DFT results

At the DFT (LDA) level, the Ga2Al3As4Sb (010) surface in Imm2 (film thickness 4.1 Å) shows an ionization potential (IP) of 5.06 eV.

According to DFT-HSE06, the CuSiAsS (11-20) surface in R3m (film thickness 3.8 Å) has an ionization potential (IP) of 5.83 eV.

At the DFT-PBEsol level, the InBN2 (110) surface in I-42d (film thickness 7.9 Å) shows an ionization potential (IP) of 5.09 eV.

According to SG4, the TaO2 (001) surface in P21/c (film thickness 5.1 Å) has an ionization potential (IP) of 4.61 eV.

At the DFT-PBEsol level, the LuYO4 (010) surface in Cm (film thickness 5.4 Å) shows an ionization potential (IP) of 3.85 eV.

According to DFT (LDA), the (100) surface of TeSe5 in C2 (21.1 Å film) has an ionization potential (IP) of 5.65 eV.

At the MGGAC level, the (110) surface of Cs2KIrH6 in Fm-3m (6.2 Å film) shows an ionization potential (IP) of 3.16 eV.

At the DFT-HSE06 level, the (11-20) surface of SrTa2O6 in P-31m (5.3 Å film) shows an ionization potential (IP) of 7.68 eV.

According to DFT-r2SCAN, the In5NP2Sb2 (11-20) surface in R3m (film thickness 4.2 Å) has an ionization potential (IP) of 5.43 eV.

According to DFT-HSE06, a 2D slab of GeP has an ionization potential (IP) of 6.23 eV.

According to HISS+SOC, the Na4UO5 (001) surface in I4/m (film thickness 6.9 Å) has an ionization potential (IP) of 5.11 eV.

According to DFT-PBEsol, the (010) surface of Ba7Sb4O in C2/m (8.5 Å film) has an ionization potential (IP) of 2.99 eV.

At the DFT-r2SCAN level, the KAuSe (010) surface in Cmcm (film thickness 12.2 Å) shows an ionization potential (IP) of 4.51 eV.

According to TASK, the InSbSe2 (10-10) surface in R-3m (film thickness 9.6 Å) has an ionization potential (IP) of 4.17 eV.

At the r²SCAN+D4 level, the (100) surface of Cd4ZnTe5 in I-4 (20.2 Å film) shows an ionization potential (IP) of 5.35 eV.

According to DFT-PBEsol, a (11-20)-oriented film of BaCdOS (film thickness ~8 Å, plane indexed on the ordered lattice, Pb replacing the outermost Ba atoms) has an ionization potential (IP) of 5.57 eV.